crystal & system & functional & remark & result \\
\hline
amorphous HfO2 with 6.7 OH per nm² & reaction O-H* + HfCl4 → O-HfCl3* + HCl at a full inhibitor layer of (dimethylamino)trimethylsilane (bound by SiMe3(NMe2) + H* → SiC3H9* + C2H7N; 2.5 per nm²), less one molecule per cell,, 1.19 nm² cell & r2SCAN+rVV10 & not checked against measurements; one patch of a glass that a learned potential made; other bonds change too & overall energy change of reaction from isolated reactants to isolated products -0.70 eV \\
gas-phase ion-pair dissociation e⁻ + HfH$_{2}$F$_{2}$ → HfHF$_{2}$⁺ + H⁻ + e⁻ & - & B2GP-PLYP-D3(BJ)//ωB97X-D3(BJ) & not checked against measurements & thermodynamic threshold (T = 0 K) 10.54 eV \\
bare W(110) & benzoic acid adsorbed, 1.13 nm² cell & optB88-vdW//r2SCAN+rVV10 & not checked against measurements & E$_{ads}$ of the molecule (negative = bound) -3.42 eV \\
SiHF$_{3}$ adsorption on Ni-terminated δ-Ni$_{2}$Si(100), axes ordered b < a < c & - & rev-vdW-DF2 & some starts fell apart, so it may be short-lived & shortest Si-Ni distance (adsorbate Si, surface Ni) 2.20 Å; shortest H-Ni distance (adsorbate H, surface Ni) 1.50 Å; shortest F-Ni distance (adsorbate F, surface Ni) 2.16 Å; max. F-Si bond length (adsorbate) 1.66 Å; adsorbate Si–H bond length 1.84 Å \\